Calculated properties

Compound, Space group, Case, Method, Result
ordered Sn0.75Ge0.25, P-4m2, -, PET-MAD-S 1.6 (machine-learned potential), volume per atom 32 Å^3/atom
Nb3SnS8, Imm2, "neutral S vacancy (site 3 of 4), 24-atom cell", PBE+D3(BJ), electronic DOS in a window of about ±0.4 eV centered on the Fermi energy 0.416 states/eV per atom